Calculations on a Sn atom (in C6H18N3Sn; bonded to 3 N, and to 2 O of the surface) of the adsorbed product of the step Sn(NMe2)4 → Sn(NMe2)3* + NMe2* on clean wurtzite ZnO(10$\bar{1}$0) (surface coverage 0.75 nm⁻²) with HSE06 ΔSCF on r2SCAN+rVV10 geometries (remark: its lab check passed, but had no case like this; its calibration, in a metal, may not carry over; the product may have lower forms) yield a Sn 3d5/2 binding energy (referenced to the vacuum level of the adsorbate-free surface, calibrated to one measured line) of 492.32 eV.